First-principles data

At the r²SCAN level, NiSi2(111)/TiN(111) coincidence interface with Si and Ti terminations respectively, As on a Si site (substituting for Si 2.6 Å from the interface plane, one solute atom per 0.88 nm², matched at 7:12 surface cells, rotated by 10.9°, TiN strained by -2.8% and -2.8%) (remark: not checked against measurements; an idealized interface, with no sites tried inside the TiN) shows an E_seg relative to a substitutional site in bulk NiSi2 (negative if bound) of -0.01 eV.